Q: What does r²SCAN+D3(BJ)-ATM give for WTiZr₂S₈ (C2/m, No. 12)?
A: The E_f is -1.5 eV atom⁻¹.

Q: What does DFT-HSE06 give for LaFe₂In₂B (P4/mmm, No. 123)?
A: The E_f is 0.3 eV atom⁻¹.

Q: What does r²SCAN+D3(BJ) give for ZrW2O8 (P-3m1)?
A: The E_f is -2.6 eV atom⁻¹.

Task: estimate the DFT-r2SCAN result for SrAu3Zn2 (P6/mmm).
Answer: E_f -0.5 eV atom⁻¹

Task: estimate the DFT-HSE06 result for La₆Sn₂ON (Fm3̄m, No. 225).
Answer: E_f -1.4 eV atom⁻¹

Q: What does r²SCAN+SOC give for Mg6La4LiAg (Fmm2)?
A: The E_f is -0.1 eV atom⁻¹.

Task: estimate the r²SCAN+rVV10 result for CaPbCdO2ICl (Cm).
Answer: E_f -1.8 eV atom⁻¹

Task: estimate the DFT-r2SCAN result for CaIrRuSi₂ (I4̄m2, No. 119).
Answer: E_f -0.9 eV atom⁻¹

Task: estimate the DFT-HSE06 result for AgAuO₂ (Cmcm, No. 63).
Answer: E_f 0.1 eV atom⁻¹

Q: What does r²SCAN+rVV10 give for ordered Hf₀.₆Zr₀.₄S₀.₂Se₁.₈ (P3m1, No. 156)?
A: The E_f is -1.6 eV atom⁻¹.

Q: What does DFT-r2SCAN give for ordered Sn₀.₅Si₀.₅O₂ (P222₁, No. 17)?
A: The E_f is -2.2 eV atom⁻¹.

Q: What does DFT-HSE06 give for NaScH4 (Cmcm) (remark: doubtful: it includes the strain energy of another functional's geometry)?
A: The E_f is -0.2 eV atom⁻¹.